DFT results

[optB88-vdW//rev-vdW-DF2] cyclo[CH2CH2CH2CH2CH] adsorbed on Si-terminated NiSi2(111) (remark: the same calculation in rev-vdW-DF2 missed its lab check): formation energy (against CH4(g) and H2(g)) = 2.86 eV
[HSE06] sinoite (Si2N2O), V_Si–F_O complex, charge -2, spin 1/2, about C1 symmetry, nucleus: N with 2 Si at 1.68 Å, with the most spin: net p spin on the atom (in its PAW sphere) = 0.507 electrons
[ωB97X-D3(BJ)] gaseous GaHF2⁻, doublet, anion of: difluorohydridogallium: zero-point energy = 0.251 eV
[transition-state theory on RPBE with r²SCAN+rVV10's prefactor] single W adatom on a single pseudomorphic layer of Al on Ru(0001) (remark: not checked against measurements; functionals disagree on its spin; the added element's arrangement is assumed): rate per path of hopping in the easiest direction (25 °C) = 9.1e+07 s⁻¹, rate per path of hopping in the easiest direction (100 °C) = 7.1e+08 s⁻¹, rate per path of hopping in the easiest direction (250 °C) = 7.3e+09 s⁻¹, rate per path of hopping in the easiest direction (400 °C) = 2.7e+10 s⁻¹
[RPBE] Pd at the coincidence interface of Cu(111) with Ta-terminated trigonal Ta2N(0001), one solute atom per 0.72 nm², matched at 13:9 surface cells, rotated by 13.9°, Ta2N strained by -1.2% and -1.2% (remark: the same calculation in r2SCAN missed its lab check; an idealized interface, with no sites tried inside the Ta2N; the conductor would break within itself first): Rice-Wang change in the work of separation per solute atom (negative if embrittling) (solute on the Cu fracture surface) = -0.02 eV
[r²SCAN with HSE06 band edges] rhombohedral LiNbO3 in No. 161, Mo_Li defect, at the chemical-potential limit giving the lowest formation energy, Δμ(Mo) = 0 eV, Δμ(Li) = -2.19 eV (elemental references) (remark: an unsure finite-size correction; not checked against measurements): formation energy with Fermi level at valence band top (charge +5) = -15.56 eV, formation energy with Fermi level at valence band top (charge +4) = -12.87 eV, formation energy with Fermi level in mid gap = -2.99 eV
[HSE06-D3(BJ)//r²SCAN+rVV10 with a ωB97M-V cluster correction] Si0.5Ge0.5(100)-(2×1), with one Cl on each dimer atom, etch step (*Si)2GeCl2 + HCl(g) → (*Si)GeCl3 + *SiH (HCl breaking the Ge-Si back bond; once the site has reacted with 1 Cl2), reactant-state bonds at one Ge centre: r(Ge–Cl) = 2.14/2.24 Å, r(Ge–Si) = 2.37/2.46 Å, cell area = 1.22 nm² (remark: r2SCAN+rVV10 missed its lab check on barriers; includes the strain of a crowded layer; one random arrangement of the alloy): activation barrier (from the adsorbed state) = 1.63 eV, transition-state energy (relative to the separated reactants) = 1.46 eV, reverse barrier = 2.34 eV, overall barrier (largest rise from any state to a later one) = 1.63 eV
[CCSD(T)//PBE0-D3(BJ)] the gas-phase reaction SiF2(CH3)2 → SiF2CH2 + CH4 (remark: not checked against measurements): reaction enthalpy at 298 K = 281.4 kJ/mol
[r²SCAN + a Boltzmann size-effect model] NiCuSb2 in No. 164, single-crystalline, (10-11) top surface, in-plane current with I ⟂ [-12-10], specularity parameter p = 0 at all surfaces (remark: not checked against measurements; its bulk resistivity comes from a calculation that missed its lab check): square-wire resistivity at 295 K (5 nm wide) = 44.2 μΩ cm, square-wire resistivity at 295 K (10 nm wide) = 27.7 μΩ cm, square-wire resistivity at 295 K (20 nm wide) = 19.3 μΩ cm
[transition-state theory on rev-vdW-DF2//r²SCAN+rVV10] hydroxylated rutile SnO2(110), with 4.7 terminal OH and 4.7 bridging OH per nm², reaction O-InMe2* + H2O → O-InMe(OH)* + CH4 (co-reactant's ligand exchange; following O-H* + InMe3 → O-InMe2* + CH4; the grafted In is bonded to one O and one OH of the surface), 1.29 nm² cell (remark: r2SCAN+rVV10 missed its lab check on barriers; a lower path may exist; sensitive to the slab's thickness): log10 of the rate constant of crossing the barrier in s⁻¹ (from the adsorbed state, 300 °C) = 4.2, log10 of the rate constant of crossing the barrier in s⁻¹ (from the adsorbed state, 400 °C) = 5.6
[r²SCAN + spin-orbit coupling] La5B2N6 in C2/m, r2SCAN structure, axes b < c < a: mean Fermi velocity = 4.93 ×10⁵ m/s
[DD-RSH-CAM] α-Al2O3 in R-3c, Bi on Al's site (remark: a charge may not be stable): zero phonon line (electron capture at charge +1) = 5.90 eV, relaxation energy (electron capture at charge +1) = 1.33 eV, mean phonon energy (electron capture at charge +1) = 94 meV, lower bound on the Huang Rhys factor (electron capture at charge +1) = 14.2, classical barrier to nonradiative capture (electron capture at charge +1) = 3.92 eV, emission peak if radiative (electron capture at charge +1) = 4.57 eV
[transition-state theory on rev-vdW-DF2//r²SCAN+rVV10] amorphous HfO2 surface bearing 6.7 OH groups per nm², reaction [C2H2N3]* + Hf(NMe2)4 → NMe2* + [C2H2N3]Hf(NMe2)3* (Hf(NMe2)4 = tetrakis(dimethylamido)hafnium) at a full inhibitor layer of 1,2,4-triazole (bound by triazole + OH* → C2H2N3* + H2O; 4.2 per nm²), less one molecule per cell,, in-plane cell area 1.19 nm², pressure of the gas 10 Pa (remark: not checked against measurements; from a constrained structure, not a true saddle; one patch of a glass that a learned potential made; with estimated vibrations): log10 of the rate constant of the reaction from the adsorbed state in s⁻¹ (250 °C) = 1.0
[B2GP-PLYP-D3(BJ)//ωB97X-D3(BJ)] gas-phase dissociative electron attachment e⁻ + Si(iBu)Cl2 → Si(iBu)Cl + Cl⁻ (remark: not checked against measurements): thermochemical threshold energy at 0 K = -0.09 eV
[HSE06] interstitial H in amorphous In-Ga oxide (In:Ga = 2:1), mean over 13 sites with 2 In around the site (remark: a learned potential made the glass; probably too shallow; leaves out levels buried in the valence band): filled Kohn-Sham level of H relative to the conduction band minimum (charge -1) = -1.97 eV
[r²SCAN+rVV10] TiN(111) + 1 ML O (next-layer N sites) + 1/3 ML H (on O), reaction O-H* + HfCp2Cl2 → O-Hf(C5H5)2Cl* + HCl (HfCp2Cl2 = dichlorobis(cyclopentadienyl)hafnium), surface cell area 0.93 nm²: Bader charge of the reacting H atom at the transition state = 0.60 e, Bader charge of the reacting Hf atom at the transition state = 2.30 e, Bader charge of the reacting Cl atom at the transition state = -0.70 e
[B2GP-PLYP-D3(BJ)//ωB97X-D3(BJ)] gas-phase DEA channel SnCl4(py) + e⁻ → Cl⁻ + SnCl3(py), py: pyridine (remark: not checked against measurements): thermochemical threshold energy at 0 K = -0.20 eV
[vdW-DF2] HfCl4 adsorbed on bare TiC(100), coverage 0.82 per nm², intact: shortest bond from adsorbate Hf to surface C = 2.13 Å
[ωB97X-D3(BJ)] the transition state of the gas-phase reaction RuO4 + SiCl(OSiH3)3 → RuO3(OSi(OSiH3)3)Cl, singlet path; second reactant: a molecular model of a chloride; surface modeled: silica: Si-Cl distance (breaking bond) = 2.38 Å, Si-Cl Mayer bond order (breaking bond) = 0.59, Ru-Cl distance (forming bond) = 2.75 Å, Ru-Cl Mayer bond order (forming bond) = 0.44, Si-O distance (forming bond) = 1.87 Å, Si-O Mayer bond order (forming bond) = 0.62
[ωB97M-V/SMD//B3LYP-D4] first transition state in the aqueous cleavage of the Si-O bond of Si(CH2Cl)(OH)2-OSiH3 (a cluster model of a low-k film or a silane's monolayer) by HF2⁻, 3 further explicit waters, etchant at 1 mol/L, associative path; at this point: Si-F forms and H transfer: Si-O Wiberg bond order (bond to the leaving group) = 0.65, intrinsic atomic orbital charge on the central Si = 1.81 e, intrinsic atomic orbital charge on the leaving O = -1.03 e, Si-F Wiberg bond order (forming bond) = 0.20
[transition-state theory on optB88-vdW//r²SCAN+rVV10] Cu (111), bare, reaction [C2H5S]* + Ru(EtCp)2 → EtCp* + [C2H5S]Ru(EtCp) (Ru(EtCp)2 = bis(ethylcyclopentadienyl)ruthenium) at a full inhibitor layer of ethanethiol (bound by EtSH → C2H5S* + ½ H2; 6.1 per nm²), less one molecule per cell,, in-plane cell area 1.48 nm², pressure of the gas 10 Pa (remark: not checked against measurements; a lower path may exist; from a constrained structure, not a true saddle; with estimated vibrations): log10 of the net rate per site in s⁻¹, ignoring competing reactions (150 °C) = -38.1, log10 of the net rate per site in s⁻¹, ignoring competing reactions (250 °C) = -30.9, log10 of the net rate per site in s⁻¹, ignoring competing reactions (350 °C) = -26.0
[DD-r²SCAN] wurtzite AlN in P63mc, C on N's site, net spin 0 μB at charge +3 and 1 μB at charge +2 (remark: one charge is never the lowest (negative U); a lower electronic state was found; the spin is unsure): mass-weighted displacement ΔQ between the charge states (+3/+2) = 2.36 amu^½ Å, largest displacement of an atom between the charge states (+3/+2) = 0.36 Å
[transition-state theory on rev-vdW-DF2//r²SCAN+rVV10] W (110), bare, (cyclopentadienyl)tris(dimethylamido)hafnium adsorbed on a full inhibitor layer of methanethiol (bound by MeSH → CH3S* + ½ H2; 8.1 per nm²), in-plane cell area 1.48 nm², pressure of the gas 10 Pa (remark: not checked against measurements; with estimated vibrations): log10 of the equilibrium fractional coverage by the intact molecule, ignoring reactions (250 °C) = -10.1
[r²SCAN+rVV10] wurtzite GaN with Mg on 16.7% of the cation sites and Hf on 16.7% of the cation sites, stress-free, one quasi-random Ga32Mg8Hf8N48 cell (remark: not checked against measurements): electromechanical coupling kt² = 9.1 %